Simulation summary

rutile TiO2 [P42/mnm], Al on Ti's site next to Ga on Ti's site, charge -1, spin 1/2, about C1 symmetry, nucleus: Ti with 6 O at 1.82 to 2.19 Å, 2.19 Å from the atom with the most spin / DFT-HSE06 (remark: this charge is never the stable one) / ⁴⁷Ti principal hyperfine coupling constant (smallest in magnitude) 2.14 MHz / principal titanium-47 hyperfine parameter of intermediate magnitude 2.44 MHz / largest-magnitude principal value of the ⁴⁷Ti hyperfine tensor 2.70 MHz / a$_{iso}$^core(⁴⁷Ti) -0.79 MHz